wurtzite AlN (P63mc), O on N's site next to Si on Al's site, in its lowest form at each charge / DD-r2SCAN (remark: not checked against measurements) / lowest principal value of the elastic dipole (positive if it expands the crystal) (charge 0): -1.6 eV / middle principal value of the elastic dipole (positive if it expands the crystal) (charge 0): -1.5 eV / highest principal value of the elastic dipole (positive if it expands the crystal) (charge 0): 12.8 eV
monoclinic HfO2, iron on the hafnium site (Fe_Hf), charge-state-specific ground-state geometry / DFT-HSE06 (remark: the supercell may bias an open shell's anisotropy; not checked against measurements) / lowest principal value of the elastic dipole (positive if it expands the crystal) (charge -1, Fermi level at the valence band top): -6.5 eV / middle principal value of the elastic dipole (positive if it expands the crystal) (charge -1, Fermi level at the valence band top): -2.9 eV / highest principal value of the elastic dipole (positive if it expands the crystal) (charge -1, Fermi level at the valence band top): 0.2 eV
3C-SiC (F-43m), B on C's site next to B on C's site, in its lowest form at each charge / DFT-r2SCAN (remark: not checked against measurements) / lowest principal value of the elastic dipole (positive if it expands the crystal) (charge -1, Fermi level at the valence band top): 6.1 eV / middle principal value of the elastic dipole (positive if it expands the crystal) (charge -1, Fermi level at the valence band top): 17.8 eV / highest principal value of the elastic dipole (positive if it expands the crystal) (charge -1, Fermi level at the valence band top): 17.9 eV
alpha-Al2O3 (R-3c, No. 167), carbon-hydrogen pair (C_O–H_i), charge-state-specific ground-state geometry / DD-r2SCAN (remark: not checked against measurements) / lowest principal value of the elastic dipole (positive if it expands the crystal) (charge +1, Fermi level at the valence band top): 3.6 eV / middle principal value of the elastic dipole (positive if it expands the crystal) (charge +1, Fermi level at the valence band top): 8.4 eV / highest principal value of the elastic dipole (positive if it expands the crystal) (charge +1, Fermi level at the valence band top): 24.5 eV
diamond cubic Si, gallium-indium pair (Ga_Si–In_Si), charge-state-specific ground-state geometry / DFT-HSE06 (remark: the pair may not be bound) / lowest principal value of the elastic dipole (positive if it expands the crystal) (charge -2, Fermi level at the valence band top): 8.5 eV / middle principal value of the elastic dipole (positive if it expands the crystal) (charge -2, Fermi level at the valence band top): 9.1 eV / highest principal value of the elastic dipole (positive if it expands the crystal) (charge -2, Fermi level at the valence band top): 9.1 eV
β-Si3N4, magnesium-oxygen pair (Mg_Si–O_i), charge-state-specific ground-state geometry / DD-r2SCAN (remark: the supercell may bias an open shell's anisotropy; not checked against measurements) / lowest principal value of the elastic dipole (positive if it expands the crystal) (charge -1, Fermi level at the valence band top): 16.0 eV / middle principal value of the elastic dipole (positive if it expands the crystal) (charge -1, Fermi level at the valence band top): 20.0 eV / highest principal value of the elastic dipole (positive if it expands the crystal) (charge -1, Fermi level at the valence band top): 24.5 eV
wurtzite GaN (P63mc, No. 186), aluminum-fluorine pair (Al_Ga–F_i), charge-state-specific ground-state geometry / DFT-r2SCAN (remark: not checked against measurements) / lowest principal value of the elastic dipole (positive if it expands the crystal) (charge -1, Fermi level at the valence band top): 5.3 eV / middle principal value of the elastic dipole (positive if it expands the crystal) (charge -1, Fermi level at the valence band top): 7.1 eV / highest principal value of the elastic dipole (positive if it expands the crystal) (charge -1, Fermi level at the valence band top): 10.3 eV
ZrHfO4 (Pc, No. 7), oxygen self-interstitial (O_i), ordered alloy, ground-state structure in each charge state / DD-r2SCAN (remark: not checked against measurements) / lowest principal value of the elastic dipole (positive if it expands the crystal) (charge -2, Fermi level at the valence band top): 1.2 eV / middle principal value of the elastic dipole (positive if it expands the crystal) (charge -2, Fermi level at the valence band top): 7.8 eV / highest principal value of the elastic dipole (positive if it expands the crystal) (charge -2, Fermi level at the valence band top): 20.0 eV